Calculated properties

r2SCAN+rVV10 predicts that the (010) 180° DW in polar Pca21-phase ZrO$_2$ (with the tetragonal pattern reversed and the polar layers shifted by half a cell, strained across the polar axis by 0% along a and -3% along b) has an avg. Zr bond length, mid-domain of 2.149 Å, an average length of the bonds formed by Zr at the domain boundary of 2.150 Å and an average Zr bond length at the saddle point of domain-wall motion of 2.144 Å. r2SCAN+rVV10 gives the (010) 180° DW in polar Pca21-phase Zr$_{0.806}$Ti$_{0.194}$O$_2$ (continuous tetragonal order, polar layers lined up across the wall, single disorder realization, 216 sites) an avg. Zr bond length, mid-domain of 2.162 Å, an avg. Ti bond length, mid-domain of 2.029 Å, an average length of the bonds formed by Zr at the domain boundary of 2.219 Å and an average length of the bonds formed by Ti at the domain boundary of 1.987 Å. r2SCAN+rVV10 gives the (010) 180° DW in polar Pca21-phase Zr$_{0.750}$Ce$_{0.250}$O$_2$ (tetragonal pattern flipped at the wall, polar layers unshifted, local structure as in the Pbca phase, one random solid-solution snapshot, N = 168 sites) an avg. Zr bond length, mid-domain of 2.174 Å, an avg. Ce bond length, mid-domain of 2.316 Å, an average length of the bonds formed by Zr at the domain boundary of 2.168 Å and an average length of the bonds formed by Ce at the domain boundary of 2.288 Å. r2SCAN+rVV10 gives baddeleyite-type TiO2 with 4 Zr for Ti in 8 formula units (single SQS, zero stress, space group P1) (remark: not checked against measurements; functionals give different forms of the baddeleyite-type cell; the baddeleyite-type cell's phonons weren't tested) an average bond length at the Zr sites of 2.118 Å, an effective CN of Zr atoms of 6.3, an average bond length at the Ti sites of 1.937 Å and an effective CN of Ti atoms of 5.2. r2SCAN+rVV10 predicts that a rutile-type TiO$_2$–ZrO$_2$ superlattice with (001) interfaces (1 and 3 cation planes in turn, stress-free, space group Cmmm) (remark: not checked against measurements) has an average bond length at the Zr sites of 2.095 Å, a shortest bond distance involving zirconium of 2.068 Å, an effective CN of Zr atoms of 6, a maximum Zr displacement from the ideal position of 0.03 Å, an average bond length at the Ti sites of 1.982 Å and a shortest bond distance involving titanium of 1.979 Å. r2SCAN+rVV10 gives the (010) 180° DW in polar Pca21-phase Zr$_{0.929}$Si$_{0.071}$O$_2$ (tetragonal pattern flipped at the wall, polar layers unshifted, local structure as in the Pbca phase, one random solid-solution snapshot, N = 168 sites) an avg. Zr bond length, mid-domain of 2.165 Å, an avg. Si bond length, mid-domain of 1.761 Å and an average length of the bonds formed by Zr at the domain boundary of 2.161 Å. r2SCAN+rVV10 predicts that the (110) 180° DW in polar Pca21-phase Hf$_{0.5}$Zr$_{0.5}$O$_2$ (with the tetragonal pattern kept and the polar layers in register, cations ordered in planes that alternate along a) has an avg. Zr bond length, mid-domain of 2.159 Å, an avg. Hf bond length, mid-domain of 2.144 Å, an average length of the bonds formed by Zr at the domain boundary of 2.185 Å, an average length of the bonds formed by Hf at the domain boundary of 2.172 Å, an average Hf bond length at the saddle point of domain-wall motion of 2.189 Å and an average Zr bond length at the saddle point of domain-wall motion of 2.202 Å.